DFT results

compound  space group  functional  remark  magnetic moment per atom [μB/atom]
HfZr2TiPt4  Pmm2  DFT (r2SCAN)  -  0.00
Ca4SnTe5  I4/m  r2SCAN+rVV10  -  0.00
SnO  P63mc  DFT (r2SCAN)  -  0.00
Dy2Ni2Pb  P4/mbm  DFT (PBEsol)  4f moments left out  0.00
Cd5P2I4  C222  r2SCAN+rVV10  -  0.00
AgZn2GaTe4  I-42m  r2SCAN+rVV10  -  0.00
Hf2ZrTi2N5  I4/mmm  DFT (r2SCAN)  -  0.00
CsErO2  I-42d  DFT (r2SCAN)  4f moments left out  0.00
BeIn2GeN4  I-4  r2SCAN+rVV10  -  0.00
KFe3Ti3NbO12  R3  r2SCAN+U  the magnetic order is undecided  0.60
HgSn4  P6/mmm  DFT (r2SCAN)  -  0.00
BaCaMgWN4  P-1  DFT (r2SCAN)  -  0.00
K3VO4 (tripotassium orthovanadate)  P2_13  r2SCAN+U  -  0.00
ZnGa2SnAs4  I-4  r2SCAN+rVV10  -  0.00
InPS4  I-4  DFT (LDA)  -  0.00
Ti2TaVC4  I-4m2  DFT (r2SCAN)  -  0.00